Computed values

the reaction Cu(Me-amd)* + O* → Cu* + CH3NC(CH3)(O)NCH3* on Cu(111), Me-amd: N,N'-dimethylacetamidinate | RPBE//rev-vdW-DF2 (remark: this method puts whole depositions too far uphill) | reaction energy at infinite separation of the adsorbed species 1.37 eV
Ru(CH2CHCCH2)(a) → Ru(a) + CH2CHCCH2(a) on the (10-15) face of ruthenium | rev-vdW-DF2 (remark: this method puts whole depositions too far uphill) | reaction energy at infinite separation of the adsorbed species -0.01 eV
CH2C(CH)CH2* → CH2C(C)CH2* + H* on the Mo/N-terminated β-Mo2N(001) surface | RPBE//rev-vdW-DF2 (remark: not checked against measurements; the program warned about an electronic state) | reaction energy at infinite separation of the adsorbed species -0.14 eV
decomposition of adsorbed NH2NH to adsorbed NHNH and adsorbed H on the nitrogen-terminated (10-11) face of ε-TaN | r2SCAN+rVV10//rev-vdW-DF2 (remark: not checked against measurements) | reaction energy at infinite separation of the adsorbed species -1.73 eV